DFT results

r2SCAN meta-GGA run on Co0.61Ni0.29Ta0.1 glass (remark: a learned potential made the glass) finished: dens. = 10.22 g/cm3, average coordination number Z = 12.4, average bond length = 2.541 Å, energy of formation = 0.0595 eV atom⁻¹